First-principles data

At the r2SCAN level, Sc₆In₂O (scandium indium oxide) (Fm3̄m, #225) shows a calculated band gap of 0.00 eV.
At the HSE06 + spin-orbit coupling level, In0.875Ga0.125As/AlSb on GaSb(001) shows an electron barrier from the first layer into the second of 1.39 eV, a hole barrier from the first layer into the second of -0.150 eV, a calculated first layer's gap of 0.218 eV and a calculated second layer's gap of 1.46 eV.
According to r2SCAN, BeZn₂P₂ (beryllium zinc phosphide) (P4₂/nmc, #137) has a shear modulus of 55 GPa and a Young's modulus of 133 GPa.
At the r²SCAN+rVV10 level, the SrTiO₃(110) (Pm3̄m)/La₂Zr₂O₇(110) (Fd3̄m) interface shows a work of separation of 1.03 J/m², a shortest distance across of 1.99 Å and an interface dipole of 0.784 eV.
At the HSE06 level, TlSrInO₄ (thallium strontium indium oxide) (P2₁/m, #11) shows a calculated band gap of 2.13 eV.
According to r²SCAN+rVV10, Im-3m Na(100) on Pm-3m KZnF3(100) (remark: this method failed a lab check: work of separation) has a work of separation of 1.08 J/m².
At the the RPA on formation and cohesion (on r²SCAN's orbitals) level, ZrAl2Si (I-4m2) (remark: from hcp Zr) shows a formation energy by the RPA of -0.45 eV per atom.
According to r²SCAN+rVV10 with HSE06 band edges, a film of CaSO₄(100) (Cmcm) on ZrO₂(111) (Fm3̄m) has a valence offset (film less substrate) of -0.682 eV and a conduction offset (film less substrate) of 2.54 eV.
According to r2SCAN, B₆P (R3̄m, #166) has an electronic permittivity by r2SCAN of 7.29.
At the HSE06 level, Cd₃Sr₅Sb₃F₇ (P4/nmm, #129) (remark: or more) shows a hole mass in HSE06, in the heaviest direction of 50 mₑ.
At the r²SCAN+rVV10 with HSE06 band edges level, a film of Zr₃GeO₈(001) (I4̄2m) on SiO₂(001) (P4₁2₁2) shows a valence offset (film less substrate) of 0.926 eV and a conduction offset (film less substrate) of -0.914 eV.
According to r²SCAN+rVV10 with HSE06 band edges, P63mc InN(11-20) on F-43m GaAs(110) has a valence offset (film less substrate) of -0.898 eV and a conduction offset (film less substrate) of -1.52 eV. Measurements on the interface of InN with GaAs find a valence band offset of 0.94 eV (in size, (111) face, InN on GaAs(111), type II, photoemission) and a conduction band offset of 1.66 eV (in size, (111) face, InN on GaAs(111), type II, photoemission).